Calculations on tetragonal SrPt₂ZnIn (I-4m2) with r²SCAN yield a reflectance (450 nm) of 51 %, a reflectance (550 nm) of 47 %, a reflectance (633 nm) of 52 % and a reflectance (650 nm) of 53 %.

With r²SCAN, we obtain for rhombohedral IrPt (R-3m) a reflectance (450 nm) of 74 %, a reflectance (550 nm) of 76 %, a reflectance (633 nm) of 78 % and a reflectance (650 nm) of 78 %.

Calculations on MnNi2 (I41/amd) with r²SCAN yield a reflectance (450 nm) of 55 %, a reflectance (550 nm) of 57 %, a reflectance (633 nm) of 58 % and a reflectance (650 nm) of 58 %.

Calculations on Nb2IrGa (Pmmm) with r²SCAN yield a reflectance (450 nm) of 55 %, a reflectance (550 nm) of 52 %, a reflectance (633 nm) of 52 % and a reflectance (650 nm) of 53 %.

With r²SCAN, we obtain for tetragonal NdRuSi₃ (I4mm) a reflectance (450 nm) of 55 %, a reflectance (550 nm) of 54 %, a reflectance (633 nm) of 54 % and a reflectance (650 nm) of 55 %.

With r²SCAN, we obtain for monoclinic Pd₈SbAs₂ (C2/m) a reflectance (450 nm) of 44 %, a reflectance (550 nm) of 53 %, a reflectance (633 nm) of 54 % and a reflectance (650 nm) of 54 %.

With r²SCAN, we obtain for Heusler Pd2ZrAl (Fm-3m) a reflectance (450 nm) of 35 %, a reflectance (550 nm) of 41 %, a reflectance (633 nm) of 38 % and a reflectance (650 nm) of 39 %.

With r²SCAN, we obtain for orthorhombic BaNi₅P₂ (Immm) a reflectance (450 nm) of 45 %, a reflectance (550 nm) of 49 %, a reflectance (633 nm) of 50 % and a reflectance (650 nm) of 50 %.